r²SCAN gives AlAu11La (space group C2/m, monoclinic) a ΔEf of -0.3 eV atom⁻¹.
r²SCAN predicts that Y3Mg2Au3Zn (space group Amm2) has a ΔEf of -0.7 eV atom⁻¹.
r2SCAN+rVV10 gives Ag2TlICl2 (space group P21/m, monoclinic) a ΔEf of -0.7 eV atom⁻¹.
r2SCAN+U predicts that CrCo2O5 (space group C2/c, monoclinic) has a ΔEf of -1.5 eV atom⁻¹.
r2SCAN+rVV10 gives C30H30Fe2N6O11 (space group C2, monoclinic) a ΔEf of -0.3 eV atom⁻¹.
r²SCAN predicts that Hf5Rb4O12 (space group P-3m1, trigonal) has a ΔEf of -3.2 eV atom⁻¹.
r2SCAN+rVV10 gives CsBiHgTe3 (space group Cmcm) a ΔEf of -0.6 eV atom⁻¹.
r²SCAN predicts that KLi2SrH5 (space group P4/mmm) has a ΔEf of -0.5 eV atom⁻¹.
r2SCAN+U predicts that NiSrK2F6 (space group Pmmn, orthorhombic) has a ΔEf of -3.1 eV atom⁻¹.
r²SCAN gives TaPu2Ca3N6 (space group C2/m, monoclinic) a ΔEf of -1.5 eV atom⁻¹.
r²SCAN predicts that Pd6GeSb (space group P4/mmm) has a ΔEf of -0.3 eV atom⁻¹.
r²SCAN gives CsNi(CN)2Br (space group I4/mmm) a ΔEf of -0.4 eV atom⁻¹.
r2SCAN+U+rVV10 gives C5H18N2O21Se6V3 (space group P1, triclinic) a ΔEf of -0.9 eV atom⁻¹.
r2SCAN+rVV10 gives KTlZn2Cl8 (space group C2/m) a ΔEf of -1.4 eV atom⁻¹.
r²SCAN gives NiCaAs (space group I41md, tetragonal) a ΔEf of -0.9 eV atom⁻¹.
r²SCAN predicts that YPdCu4 (space group F-43m) has a ΔEf of -0.3 eV atom⁻¹.